compound; space group; case; method; strain perpendicular to the (0001) plane [%]
BiSeBr; P63mc; +0.75% biaxial strain in the (0001) plane; HSE06+D3; -0.631
PtTe; R-3m, No. 166; +1.6% (0001) biaxial strain; r2SCAN+D3(BJ); -2.072
PtZrS3Te; P3m1, No. 156; -0.5% (0001) biaxial strain; r2SCAN+D3(BJ); 0.385
Al6As5Sb; P3m1, No. 156; -3% (0001) biaxial strain; r2SCAN; 1.520
AlSiP; P3m1, No. 156; -4.5% (0001) biaxial strain; r2SCAN; 2.217
Al2Ga3P2Sb3; R3m, No. 160; -0.5% (0001) biaxial strain; HSE06; 0.231
InGaSeTe; P3m1; -1% biaxial strain in the (0001) plane; r2SCAN+D3(BJ); 0.571
AlIn3As4; P3m1, No. 156; +0.75% (0001) biaxial strain; HSE06; -0.370
AlGa2As3; P3m1, No. 156; +1.2% (0001) biaxial strain; HSE06; -0.450
Cr3N; P6322, No. 182; -3% (0001) biaxial strain; r2SCAN; 2.910
Ga5In3Se5S3; P3m1, No. 156; -0.75% (0001) biaxial strain; r2SCAN+D3(BJ); 0.483
ZnMgSe2; R3m, No. 160; -1.2% (0001) biaxial strain; r2SCAN; 0.836
Pt2S3Te; P3m1, No. 156; +3% (0001) biaxial strain; r2SCAN+D3(BJ); -6.614
ZrAg2Cl6; R-3, No. 148; +1% (0001) biaxial strain; r2SCAN+D3(BJ); -0.812
B5Bi2As2Sb; R3m, No. 160; +2% (0001) biaxial strain; r2SCAN; -0.500
magnesite (MgCO3); -; +1.5% (0001) biaxial strain; PBEsol; -1.183
Pt4S3Se5; P3m1, No. 156; +3% (0001) biaxial strain; r2SCAN+D3(BJ); -6.292
GaIn2P3; P3m1, No. 156; -2.25% (0001) biaxial strain; r2SCAN; 1.218
CsRbTeF6; P3; +0.5% biaxial strain in the (0001) plane; r2SCAN; -0.500
Hg2Cd3S4Se; R3m; +3% biaxial strain in the (0001) plane; r2SCAN; -2.835
Al2Ga5P3Sb4; R3m, No. 160; +3% (0001) biaxial strain; r2SCAN; -1.291
GaFe3Si2; P6/mmm, No. 191; -1.6% (0001) biaxial strain; r2SCAN; 0.647
InTe; R3m, No. 160; -3% (0001) biaxial strain; r2SCAN+D3(BJ); 2.196
4H-SnS2; P63mc, No. 186; -1% (0001) biaxial strain; r2SCAN+D3(BJ); 0.749
Ga2In3As4Sb; R3m, No. 160; +2% (0001) biaxial strain; r2SCAN; -1.023
Zr3SSeTe4; P3m1, No. 156; +2% (0001) biaxial strain; r2SCAN+rVV10; -1.192
WMoS4; P-6m2; +4.5% biaxial strain in the (0001) plane; r2SCAN+D3(BJ); -1.554
Ti2Hf2SSe7; P3m1, No. 156; +1% (0001) biaxial strain; r2SCAN+D3(BJ); -0.552
PtO2; P63mc, No. 186; +2% (0001) biaxial strain; r2SCAN+D3(BJ); -2.361
Fe2P-type Pd2Ge; -; -3% (0001) biaxial strain; r2SCAN; 5.194
Ag3Ti; P63/mmc, No. 194; -2% (0001) biaxial strain; PBEsol; 1.457
Zr2HfC3; P3m1, No. 156; -0.8% (0001) biaxial strain; HSE06; 0.742